Calculated properties

crystal	symmetry	measured	method	remark	E_form [eV/atom]
InGa7Se6S2	P3m1	-	r2SCAN+D3(BJ)	-	-0.70
cubic NbMo	Pm-3m	-	hybrid DFT (HSE06)	doubtful: it includes the strain energy of another functional's geometry	-0.15
Ca2P2O7	C2/m	Ca2P2O7 (β, P41): formation enthalpy = -3.146 eV/atom (298 K)	MACE-MPA-0+D3(BJ) (machine-learned potential)	-	-3.00
tetragonal Cs2MgPbS4	I-42m	-	PBEsol+D3	-	-1.14
tetragonal Ti2N2O	I4/mmm	-	DFT (PBEsol)	-	-2.03
Pt2B	Pnnm	-	r2SCAN+SOC	doubtful: it includes the strain energy of another functional's geometry	-0.24
trigonal IrPt2Al2	P-3m1	-	hybrid DFT (HSE06)	-	-0.95
AlAsO4	Cmmm	AlAsO4 (P3121): formation enthalpy = -1431.1 kJ/mol (298.15 K)	DFT (PBEsol)	-	-2.02
tetragonal Sc2LaNi	P4mm	-	r2SCAN+rVV10	-	-0.09
orthorhombic In2Al3As3P2	Imm2	-	MS2	doubtful: it includes the strain energy of another functional's geometry	-0.46
tetragonal zinc aluminum telluride (ZnAl2Te4)	I-4	-	DFT (PBEsol)	-	-0.40
cubic HfCo4Pt	F-43m	-	DFT (LDA)	doubtful: it includes the strain energy of another functional's geometry	-0.33
trigonal Sc2YAlN4	P3m1	-	DFT (PBEsol)	-	-1.61
Cs2ZnCl2Br2	I4/mmm	-	hybrid DFT (HSE06)	-	-1.67
rhombohedral Mg2AsH	R-3m	-	PBEsol+D3	doubtful: it includes the strain energy of another functional's geometry	-0.36
orthorhombic Zn2HgTe3	I2_12_12_1	-	OFR2	-	-0.26